Calculated properties

formula & space group & system & method & remark & result \\
\hline
ZnF2(110) plus one ZnF2 unit & - & ligand transfer F* + AlCl(CH3)2 → Cl* + AlF(CH3)2, which hands Cl to the added Zn atom (originally bonded to 5 F), 1.65 nm² supercell & RPBE//r2SCAN+rVV10 & not checked against measurements & adsorption energy of the reactant in the initial state, negative when bound -1.27 eV; reaction energy from the separated reactants to the adsorbed products, before desorption -1.64 eV; E_rxn for the most stable form of the surface found, isolated reactants to isolated products -0.54 eV \\
β-Si3N4 (0001) covered by 6.0 F and 6.0 NH per square nanometre & - & intact adsorbed AlMe3, surface concentration Γ = 0.67 nm⁻² & r2SCAN on r2SCAN+rVV10 geometries & at best metastable, as a reacted form is lower & vacuum-level shift upon adsorption (vs. the adsorbate-free surface) 0.34 eV \\
otherwise H-passivated C(111) diamond surface & - & reaction H(g) + NH2* → NH* + H2(g) (abstraction by a radical) at a surface C atom, H adsorbed on a neighbouring C atom, 0.88 nm² slab cell & HSE06-D3(BJ)//r2SCAN+rVV10 with a ωB97M-V cluster correction & not checked against measurements & ΔE_ads before reaction (negative if bound) 0.04 eV; ΔE_rxn from the separated reactants to the separated products -0.12 eV; reaction energy from separated reactants to adsorbed products, before desorption -0.19 eV; desorption energy E_des (gaseous product) 0.06 eV \\
TaSi2 & P6222 & free-standing 0.37 nm thick (10-10) film, 5 atomic layers, both faces Si-terminated and cut 0.66 Å above the next Si layer, 300 K, current along [0001] & PBEsol + non-self-consistent spin-orbit coupling on rescaled r2SCAN geometries & not checked against measurements & ballistic conductance divided by width (G_b/W) 2.06 G₀/nm; area-normalized ballistic conductance 0.434 ×10¹⁵ S/m²; bulk-normalized ballistic conductance per area 1.29; (σ/τ)/(σ/τ)_bulk at equal constant τ 1.18 \\
gaseous HfMe(NMe2) & - & name: (dimethylamido)(methyl)hafnium & binary-encounter-Bethe (BEB) theory on G0W0 levels//ωB97X-D3(BJ) & not checked against measurements; the spin-orbit correction may lower a closed shell slightly too much & total electron-impact ionization cross section at the peak 18.6 Å²; incident electron energy at maximum ionization cross section 64 eV \\
clean Ag(111) & - & ordered monolayer of the alkyne C10H18 (R-C≡CH → RCC* + ½ H2, R = octyl), Γ = 4.63 molecules nm⁻², 1/cell & optB88-vdW on rev-vdW-DF2 geometries & not checked against measurements; noisy by about 0.05 eV & bare-surface work function Φ_0 4.78 eV \\
the reactant complex of the gas-phase abstraction Rh(EtCp)(CO)2 + O → Rh(cyclo[C(CHCH3)CHCHCHCH])(CO)2 + OH & - & triplet & PW6B95-D3(BJ)//ωB97X-D3(BJ) & not checked against measurements & H − H(separated reactants) at 298 K -65.0 kJ mol⁻¹ \\
amorphous oxide of In and Zn in the atomic ratio 1:5 & - & Zn atom (bonded to 4 O; 2.40 Å from the defect) at interstitial H (charge +1; as a hydroxyl; nearest metals Zn at 2.2 Å, Zn at 2.3 Å, Zn at 2.4 Å, Zn at 2.5 Å and Zn at 2.6 Å) & DFT-r2SCAN & such values missed their lab check; a learned potential made the glass & zinc-67 quadrupolar coupling C_Q -19.1 MHz; η (EFG) 0.50 \\
3C-SiC (F-43m) with Zn on 3.12% of the C sites (1.5×10²¹ cm⁻³) & - & periodic array of neutral dopants, at the undoped r2SCAN lattice & DFT-r2SCAN & not checked against measurements & average relative lattice constant change expected on relaxing the supercell 0.760 %; (Δa/a)/N_dopant 5.02 Å³; calculated change in E_g due only to the lattice strain from the dopants 0.015 eV \\
Ta2O5 in non-crystalline form & - & reaction Ta-O + H2S → Ta-SH + H-O of one molecule with one Ta-O bond, attack on Ta bonded to 6 O, cleaving one typical 2.02 Å bond to O that bridges 2 Ta at 167° & r2SCAN+rVV10 & a learned potential made the glass; other bonds change too & zero-point contribution to the precursor-state energy (referenced to the gas-phase molecule and pristine glass) 0.15 eV \\
thermal ALD of MoSi2 on Si-terminated hexagonal MoSi2(10-11) from MoF5, then SiHCl3, then H2 & - & doses: 10 Pa for 2 s then 100 Pa for 10 s then 100 Pa for 10 s, with 5 s purges & a mean-field microkinetic model on RPBE//rev-vdW-DF2 (worse than guessing on published processes) & this model missed its lab check; saturation is unsure, as dense layers rebuild the surface; no growth of MoSi2; that may be false, as this functional puts deposition too far uphill & net per-cycle Mo growth at 100 °C 0.00 atoms/nm²; net per-cycle Si growth at 100 °C 0.00 atoms/nm²; net per-cycle Mo growth at 200 °C 0.0095 atoms/nm²; net per-cycle Si growth at 200 °C -0.014 atoms/nm²; net per-cycle Mo growth at 300 °C 0.023 atoms/nm²; net per-cycle Si growth at 300 °C 0.00 atoms/nm² \\
amorphous 5:1:6 indium-gallium-zinc oxide & - & Zn atom (bonded to 5 O; 3.99 Å from the defect) at an O vacancy holding one H (charge -1; as H on metal; the missing O was bonded to 4 Zn; nearest metals Zn at 1.8 Å, Zn at 1.9 Å, Zn at 2.1 Å, Zn at 2.1 Å and Ga at 3.5 Å) & LAK on r2SCAN geometries & such values missed their lab check; a learned potential made the glass; it may ionize in a larger cell; metals trap two of the electrons, and in HSE06 such forms are almost never as stable as charge +1 & zinc-67 quadrupolar coupling C_Q 20.6 MHz \\
In at the coherently matched interface of an h-BN bilayer with Cu(111) & - & solute replacing the most open Cu atom, one per 0.66 nm², 1:1 surface-cell coincidence, 0° rotation, strain on BN 0.7% and 0.7% & r2SCAN+rVV10 & not checked against measurements; an idealized interface, with no sites tried inside the BN & segregation energy relative to a substitutional site in bulk Cu (negative = favorable segregation) -0.89 eV \\
amorphous oxide of In and Ga in the atomic ratio 1:1 & - & O atom (neighbours Ga at 1.90 Å (which has 3 O), In at 2.10 Å (6 O), In at 2.17 Å (6 O); 2.13 Å from the defect) at an O vacancy (charge 0; the missing O was bonded to 1 In and 2 Ga; nearest metals Ga at 1.5 Å, Ga at 1.7 Å, In at 2.3 Å, In at 3.5 Å and In at 3.6 Å), 1 eV broadening applied, energy calibrant: measured ZnO peak & LAK with a full core hole on r2SCAN geometries & such values missed their lab check; a learned potential made the glass & O K-edge absorption onset at a cross section of 0.25 Mb 530.99 eV; centre of gravity of the oxygen K-edge X-ray absorption spectrum over 528–548 eV 538.42 eV; O K-edge NEXAFS peak position (1st of 4) 533.1 eV; photon energy of O K-edge absorption peak 2 of 4 537.4 eV; E_peak (O K-edge absorption, peak 3 of 4) 539.7 eV; photon energy of the 4th of 4 absorption maxima at the oxygen K edge 545.4 eV \\
amorphous oxide of Ga and Zn in the atomic ratio 1:5 & - & nearest metal to an H on metal at an O vacancy holding one H (charge +1) & HSE06 on r2SCAN geometries & such values missed their lab check; a learned potential made the glass; some sites include a lasting rearrangement of the glass & magnitude of the ⁶⁷Zn quadrupole coupling constant C_Q, averaged over 12 sites where the metal is Zn 19.3 MHz; lower end of the range of ⁶⁷Zn C_Q magnitudes across 12 sites occupied by zinc 4.1 MHz; largest absolute ⁶⁷Zn quadrupole coupling constant C_Q among 12 sites occupied by Zn 33.1 MHz; standard deviation (1σ) of the magnitude of the ⁶⁷Zn quadrupolar coupling constant C_Q over 12 Zn sites 7.5 MHz; site-averaged magnitude of the ⁷¹Ga NMR quadrupolar coupling C_Q (10 such Ga sites) 13.6 MHz; min abs(C_Q) of ⁷¹Ga for 10 sites with Ga as that atom 7.6 MHz \\
amorphous 3:2:1 indium-gallium-zinc oxide & - & In atom (bonded to 6 O; to 5 O without the defect; 2.72 Å from the defect) at an O vacancy holding two H (charge +2; as one H on metal and a hydroxyl; the missing O was bonded to 2 In and 1 Ga; nearest metals In at 2.0 Å, In at 2.1 Å, Ga at 2.8 Å, Ga at 3.0 Å and Ga at 3.4 Å) & HSE06 on r2SCAN geometries & such values missed their lab check, which had only other elements; a learned potential made the glass; the sign means little, as η is near 1 & ¹¹⁵In quadrupole coupling C_Q (eQV_zz/h) 324 MHz \\
4H-SiC & - & vacancy–Ti complex (Vac_C–Ti_Si), energetically preferred configuration in each charge state & DD-r2SCAN & not checked against measurements & lowest principal value of the elastic dipole tensor for q = +2, E_F = E_VBM (positive = expansive) -7.6 eV; intermediate principal value of the elastic dipole tensor (positive = expansive) for charge state +2, Fermi level at the VBM 4.3 eV; largest elastic dipole eigenvalue at charge +2, Fermi energy at the valence-band maximum (positive if the lattice expands) 10.6 eV \\
gas-phase dissociative electron attachment e⁻ + SbH(tBu)2 → SbH(tBu) + tBu⁻ & - & - & CCSD(T)//ωB97X-D3(BJ) & not checked against measurements & reaction threshold energy from thermochemistry at 0 K 2.09 eV \\
clean Pt(111) & - & C atom (bonded to 3 H and Si; one of 3 alike) of intact adsorbed SiMe3Cl, surface concentration Γ = 0.94 nm⁻² & r2SCAN ΔSCF on r2SCAN+rVV10 geometries & not checked against measurements; at best metastable, as a reacted form is lower & C 1s CLS (reference: C bonded to 3 H and Si in gaseous SiMe3Cl, adsorbate-free surface WF added) -0.83 eV; initial-state part of the C 1s shift (relative to C bonded to 3 H and Si in gaseous SiMe3Cl, after adding the adsorbate-free surface's work function) 1.09 eV; final-state (screening) part of the C 1s shift (relative to C bonded to 3 H and Si in gaseous SiMe3Cl, after adding the adsorbate-free surface's work function) -1.92 eV \\
wurtzite AlN & P63mc & substitutional Re on the Al site, total spin moment of 1 μB in the +1 charge state and 0 μB in the 0 charge state & DFT-HSE06 & such values missed their lab check & photoluminescence linewidth at 0 K for recombination of a conduction-band electron with the defect in charge state +1 0.47 eV; full width at half maximum of the emission band at 0 K for hole capture at charge 0 0.48 eV \\
beta-Ga2O3 & C2/m & Fe–F complex (Fe_Ga–F_O), energetically preferred configuration in each charge state & DFT-HSE06 & the pair may not be bound; the supercell may bias an open shell's anisotropy; not checked against measurements & lowest principal value of the elastic dipole tensor for q = +2, E_F = E_VBM (positive = expansive) -2.6 eV; intermediate principal value of the elastic dipole tensor (positive = expansive) for charge state +2, Fermi level at the VBM 1.1 eV; largest elastic dipole eigenvalue at charge +2, Fermi energy at the valence-band maximum (positive if the lattice expands) 6.6 eV \\
monoclinic HfO2 & P21/c & substitutional Mg on the Hf site, orientation-averaged, 1E20 defects/cm3, defect charge +1 e, 1 unpaired e⁻, free-carrier scattering not included & r2SCAN + T-matrix and Boltzmann transport & this method missed its lab check on dopants that give free carriers; leaves out scattering by the defect's spin or reorientation; the host's anharmonic force constants fit less well than usual; rough, as a distortion around the defect is nearly unstable & lattice thermal conductivity κ_L at 300 K in the mass-only approximation for defect scattering 12.2 W/m-K \\
reaction Cu(iPr-amd)* → Cu(CH3CH(CH2)NC(CH3)NCH(CH3)CH3)* + H* on Al-terminated θ-CuAl2(001) precovered with 16.4 H per nm² & - & 1.83 nm² cell, iPr-amd: N,N'-diisopropylacetamidinate & harmonic transition-state theory on optB88-vdW//rev-vdW-DF2 & the same calculation in rev-vdW-DF2 missed its lab check on clean surfaces' barriers; the surface itself rearranges; the layer rearranges into a higher form than its reference, and a lower one may exist; may include a further rebuilding of the surface; any barrier to entering the layer is left out; may be too fast, as any rise to the separated fragments isn't counted & log10(reaction probability per collision from the gas) at 300 °C, site blocking by the layer ignored 0.0 \\
Ge on Si's site near the interface of SiO2 on Si0.75Ge0.25(110) strained to Si & - & 5.0 Å into the amorphous SiO2 from interface 1, at a site bonded to 4 O, Fermi level at the VBM of Si0.75Ge0.25, against Ge and Si & HISS & one site in one model; not checked against measurements & defect formation energy in charge state 0 3.96 eV \\